1. Rb4Hg2O (C2/m), (010) surface, 10.7 Å film: DFT-HSE06 work function 1.94 eV
2. EuCd2Sb2 (P-3m1), (0001) surface, 14.9 Å film: DFT-HSE06 ionization energy 4.14 eV
3. Sr2N2F (C2/c), (010) surface, 8.4 Å film: PET-MAD-S 1.6 (machine-learned potential) surface energy 0.80 J/m2
4. alpha-GeTe (R3m), Co substituting for Ge, 1 in 16: DFT-r2SCAN (remark: doubtful) substitution energy 0.80 eV
5. Ba, thin (0001)-oriented layer, t ≈ 14 Å, outermost Ba atoms replaced with Eu: LDA+U spin polarisation near the Fermi level 42.32 %, largest spin moment on one atom 6.838 μB
6. Hf<sub>6</sub>SiBi<sub>2</sub> (P31m, no. 157), neutral missing bismuth atom, 27-atom simulation cell, with respect to the elemental phases: DFT-HSE06 (remark: doubtful: it includes the strain energy of another functional's geometry) defect formation energy 3.43 eV
7. V<sub>3</sub>Mo<sub>2</sub>Rh (110) (P4/mmm, no. 123), 8.6 Å thick film: r²SCAN+SOC work function 4.69 eV
8. Ta<sub>3</sub>Sn (Pm-3n, no. 223), substitutional manganese impurity at the tin site, 1 out of 8: DFT (LDA) density of states within about 0.4 eV of the Fermi level 0.979 states/eV per atom
9. ordered ScBiTe<sub>0.25</sub>Se<sub>0.75</sub> (I4mm, no. 107): DFT-PBEsol energy of formation -0.86 eV/atom
10. ordered CsCuS<sub>0.5</sub>Se<sub>0.5</sub> (Amm2, no. 38): DFT-HSE06 calculated smallest direct gap 2.763 eV
11. Ti<sub>2</sub>TaW<sub>2</sub>N<sub>5</sub> (P3m1, no. 156): MS-B86bl density of states within about 0.4 eV of the Fermi level 0.417 states/eV per atom
12. AgPbSeF (101) (P4/nmm, no. 129), 11.2 Å thick film: DFT (LDA) electron affinity 4.39 eV
13. TiPt2S5Se (P3m1): rVV10 bulk modulus 47 GPa
14. Au5Ag6In3 (P3m1), Sn substituting for In (site 3 of 3), 11.1% Sn: optPBE-vdW density of states within about 0.4 eV of the Fermi level 0.298 states/eV per atom
15. Lu5Ga3O (Fmmm), neutral Lu vacancy (4-fold site), 36-atom cell, from the pure elements: rev-vdW-DF2 (remark: doubtful: it includes the strain energy of another functional's geometry) defect formation energy 2.34 eV
16. TaW<sub>2</sub>Mo (Imm2, no. 44): vdW-DF3-opt1 (remark: doubtful: it includes the strain energy of another functional's geometry) energy of formation -0.10 eV/atom
17. MgAg<sub>6</sub>Al (P4/mmm, no. 123), neutral silver-on-aluminum antisite, 32-atom simulation cell: DFT-r2SCAN mean outward shift of the defect site's first shell of neighbours 0.030 Å, largest shift of a host atom 0.035 Å
18. ordered Cd<sub>0.875</sub>Hg<sub>0.125</sub>S<sub>0.5</sub>Se<sub>0.5</sub> (P1, no. 1), neutral missing cadmium atom (site 2 of 7), 32-atom simulation cell, with respect to the elemental phases: DFT (LDA) defect formation energy 3.56 eV
19. Ti<sub>3</sub>MoN<sub>2</sub> (C2/m, no. 12): DFT-HSE06 (remark: doubtful: it includes the strain energy of another functional's geometry) energy of formation -1.11 eV/atom
20. ScSi<sub>2</sub>NbO<sub>8</sub> (I-4, no. 82), neutral missing niobium atom, 48-atom simulation cell: DFT-HSE06 (remark: doubtful) calculated widest gap near the Fermi level 1.078 eV
21. Na<sub>2</sub>GeS<sub>3</sub> (P2<sub>1</sub>/c, no. 14), substitutional arsenic impurity at the sulfur site (5-fold site), 1 out of 12: DFT-HSE06 lattice constant a 6.980 Å, lattice constant b 15.65 Å, lattice constant c 5.826 Å, mean distance from the doped site to its nearest neighbour 2.359 Å, change in volume per atom 1.930 %
22. V8Mo (I4/mmm), (100) surface, 8.9 Å film: DFT-HSE06 density of states within about 0.2 eV of the Fermi level 0.722 states/eV per atom
23. PtCo₂NiIrAl₅ (#8): MACE-MPA-0 (machine-learned potential) elastic Debye temperature 396.2 K
24. CuHg<sub>3</sub>Co<sub>4</sub>S<sub>8</sub> (R-3m, no. 166): DFT-r2SCAN density 6.814 g/cm³, mean distance to the nearest neighbour 2.278 Å, lattice constant a 6.772 Å, lattice constant c 21.31 Å, mean distance from Hg to its 2 nearest neighbours 2.476 Å, mean distance from Cu to its 2 nearest neighbours 2.249 Å